Crystal  System  Method  Remark  Isotropic ⁶¹Ni hyperfine coupling a [MHz]
4H-carborundum  Ni replacing Si (Ni_Si), 4H polytype, charge -2, spin 1, on the hexagonal site of Si, about C3v symmetry, nucleus: Ni with 4 C at 2.01 to 2.03 Å, part of the defect and with the most spin  DD-PBE0 on HSE06 geometries  transition-metal guests' couplings missed their lab check; much of the isotropic part may be the PAW potential's error; the orbital term is left out, and may be large  32.1
GaN (gallium(III) nitride)  Ni interstitial defect (Ni_i), charge +2, spin 1, about C3v symmetry, nucleus: Ni with 6 N at 2.08 to 2.33 Å and 6 Ga at 2.29 to 2.63 Å, part of the defect and with the most spin  HSE06 hybrid DFT  transition-metal guests' couplings missed their lab check; much of the isotropic part may be the PAW potential's error; the orbital term is left out, and may be large  64.3